Q: What does DFT (PBE) give for SrNbAsO6 in P312?
A: The mass per unit volume is 4.639 g/cc, the avg. NN distance r_NN is 1.966 Å, the unit-cell parameter a is 5.189 Å, the c-axis length is 5.396 Å and the mean bond length between the Sr site and its 6 nearest neighbours is 2.574 Å.